| compound | functional | remark | result |
|---|---|---|---|
| a single Zn adatom on monolayer 1T-HfS2 | r2SCAN+rVV10 | - | shortest interatomic distance to S at the equilibrium adsorption site (lowest in energy) 3.29 angstrom; adatom height at the lowest-energy site, relative to the outermost atom of the clean surface 2.55 angstrom; atoms-in-molecules (AIM) charge at the lowest-energy site 0.10 e; absolute value of the Hirshfeld-projected spin moment on the adatom, most stable site 0.00 μ_B |
| a single Hf adatom on monolayer 1T-ZrS2 | r2SCAN+rVV10 | - | shortest interatomic distance to S at the equilibrium adsorption site (lowest in energy) 2.39 angstrom; adatom height at the lowest-energy site, relative to the outermost atom of the clean surface 0.93 angstrom; atoms-in-molecules (AIM) charge at the lowest-energy site 1.49 e; absolute value of the Hirshfeld-projected spin moment on the adatom, most stable site 0.31 μ_B |
| single Ti adatom on 1.5%-biaxially-tensile-strained monolayer MoS$_{2}$ | r2SCAN+rVV10 | may depend on the cell and k-mesh; functionals disagree on its spin | d$_{TS}$(ad–S), shortest, lowest-barrier hop 2.31 angstrom; adatom height at the transition state of the easiest hop, relative to the clean surface's outermost atom 1.51 angstrom; q$_{Bader}$ at the saddle point of the easiest hop 1.12 e; adatom local spin magnetic moment, magnitude, by Hirshfeld analysis at the saddle of the minimum-barrier hop 2.25 μ_B |